First-principles data

1. MgTaAu₆ (space group P4/mmm, no. 123): SevenNet-0 (machine-learned potential) VRH shear modulus G 18.17 GPa, Hill-averaged Young's modulus 52.19 GPa, elastic stiffness coefficient c11 157.4 GPa, elastic stiffness coefficient c12 121.8 GPa, elastic stiffness coefficient c13 124.1 GPa, elastic stiffness coefficient c33 167.5 GPa
2. Nb2CoAl4 (space group Cm), no spin: r2SCAN+rVV10 (remark: doubtful: it includes the strain energy of another functional's geometry) energy relative to the ferromagnetically initialized state 232.0 meV per Co atom
3. BaSrRhH5 (space group Imm2), +1.2% uniaxial strain along [100]: DFT-r2SCAN average volume per atom 15 A^3/atom
4. Co₅Ge (space group P3̄m1, no. 164): DFT-HSE06 magnetic moment per atom 1.7 μB per atom